Simulation summary

Formula  Symmetry  System  Functional  Remark  Result
Al₃Ba₃As₅  R-3c  Al self-interstitial (Alᵢ)  r²SCAN+rVV10 with HSE06 band edges  -  unpaired electrons (charge +3) 0.00; unpaired electrons (charge +2) 1; unpaired electrons (charge +1) 0.00; unpaired electrons (charge 0) 1
Bi₂Te₄O₁₁  P2₁/c  O self-interstitial (Oᵢ)  r²SCAN with HSE06 band edges  further charges may be stable  zero phonon line (hole capture at charge -1) 2.08 eV; relaxation energy (hole capture at charge -1) 1.58 eV